{"formula": "ScIn3S6", "sg": "R3", "xc": "DFT-HSE06", "theoretical E_gap [eV]": 2.39}
{"formula": "La2ZnPtO6", "sg": "C2/m", "xc": "evGW0@PBEsol", "theoretical E_gap [eV]": 3.40}